DFT results

DD-PBE0 on HSE06 geometries run on α-quartz silicon(IV) oxide (P3_221, #154), K_i-Zr_Si associate, charge 0, spin 1/2, about C1 symmetry, nucleus: K with 8 O at 2.43 to 3.04 Å, part of the defect, 3.22 Å from the atom with the most spin (remark: this charge is never the stable one; the isotropic part lacks core polarization) finished: A_iso(³⁹K) = 3.45 MHz, anisotropic ³⁹K hyperfine constant b (A∥ = a + 2b) = 0.25 MHz